Simulation summary

[DD-PBE0] BaMoO4 (I41/amd): calculated energy gap = 6.9 eV; vs expt.: BaMoO4 (scheelite, I41/a): optical gap = 4.47 eV (powder, ball-milled 30 min at 850 rpm, crystallite size 27 nm, UV-Vis absorption)